Calculated properties

When the (110) NbV$_4$Fe$_5$ surface (space group P4/mmm) (4.0 Å thick film) is calculated with WC (remark: doubtful), the mean density of states in a window of roughly ±0.2 eV centred on E$_F$ is 0.992 states/eV per atom, the degree of spin polarisation around E$_F$ is -17.71 % and the largest local spin magnetic moment μ$_{spin}$ is 1.311 μ_B.
When the (11-20) BaCaPt$_2$Ga$_2$ surface (space group P-3m1) (4.4 Å thick film) is calculated with r²SCAN (remark: doubtful), the mean density of states in a window of roughly ±0.2 eV centred on E$_F$ is 0.250 states/eV per atom.
When the (001) HT-TiPtGe surface (space group Pnma) (7.5 Å thick film) is calculated with r²SCAN, the mean density of states in a window of roughly ±0.2 eV centred on E$_F$ is 0.749 states/eV per atom.
We ran PBEsol on the (11-20) BaSrZn$_2$Sn$_2$ surface (space group P-3m1) (6.9 Å thick film) and found that its mean density of states in a window of roughly ±0.2 eV centred on E$_F$ is 0.625 states/eV per atom.
We ran r²SCAN on a (111)-oriented slab of vanadium (thickness of about 8 Å, with substitution of the outermost V by Ta) and found that its mean density of states in a window of roughly ±0.2 eV centred on E$_F$ is 1.492 states/eV per atom.
We ran r²SCAN on the (010) surface of Ba3Pd2Cu2 (space group C2/m) (8.7 Å film) and found that its mean density of states in a window of roughly ±0.2 eV centred on E$_F$ is 0.542 states/eV per atom.
When the (10-10) ZrNi$_3$Ge$_2$ surface (space group P6$_3$/mmc) (6.8 Å thick film) is calculated with LDA, the mean density of states in a window of roughly ±0.2 eV centred on E$_F$ is 0.657 states/eV per atom.
When the (10-11) Pt$_2$B surface (space group P6$_3$/mmc) (4.9 Å thick film) is calculated with HSE06 (remark: doubtful), the mean density of states in a window of roughly ±0.2 eV centred on E$_F$ is 0.298 states/eV per atom.